Simulation summary

| Formula | Space group | Method | Mean atomic volume [Å^3/atom] |
|---|---|---|---|
| Bi2Ge2S5 | P-3m1 | r2SCAN+D4 | 23.6 |
| Mn3Co3Ga2 | Pmmm | r²SCAN | 12.8 |